Calculated properties

| formula | symmetry | case | theory | remark | result |
|---|---|---|---|---|---|
| Cu8As | I4/mmm | (110) surface, 10.8 Å film | DFT-PBEsol | - | density of states within about 0.2 eV of the Fermi energy 0.336 states/eV per atom |
| tetragonal Sr2Cu3Ga4Ge | P-4m2, #115 | - | WC | - | density of states within about 0.4 eV of the Fermi energy 0.390 states/eV per atom |
| monoclinic Pd4Au3In2 | C2/m, #12 | (001) surface, 8.3 Å slab | WC | doubtful: it includes the strain energy of another functional's geometry | E_surf 1.36 J m⁻² |
| orthorhombic CoCuInBi | Pmc2_1, #26 | (010) surface, 5.5 Å slab | DFT (r2SCAN) | doubtful | electron spin polarization in an energy window around EF -27.93 % |
| tetragonal Y2BiO2 | I4/mmm, #139 | zirconium dopant on a bismuth site (Zr_Bi), substitution level 1/5 | hybrid DFT (HSE06) | - | density of states within about 0.4 eV of the Fermi energy 0.061 states/eV per atom |
| orthorhombic Ta2NbW3Mo6 | Immm, #71 | (001) surface, 20.1 Å slab | DFT (r2SCAN) | - | mean nearest-neighbour (NN) spacing 2.720 Å; slab thickness between the outermost nuclei 17.95 Å; shortest interatomic distance d_min 2.637 Å |
| rhombohedral Sc4In3N7 | R3, #146 | - | rev-vdW-DF2 | doubtful: it includes the strain energy of another functional's geometry | formation enthalpy -1.10 eV/atom |
| trigonal SnGe3C2 | P3m1, #156 | - | PET-MAD-S 1.6 (machine-learned potential) | - | Hill-averaged shear modulus GH 64.78 GPa; modulus of elasticity (Hill average) 161.0 GPa; single-crystal elastic constant C11 188.7 GPa; single-crystal elastic constant C12 61.30 GPa; single-crystal elastic constant C13 49.36 GPa; single-crystal elastic constant C33 245.0 GPa |